Simulation summary

MgIr2Sn2 (P-3m1), -1.5% biaxial strain in the (11-20) plane
functional: r2SCAN+rVV10
density of states N(E) averaged over approximately EF ± 0.2 eV: 0.381 states/eV per atom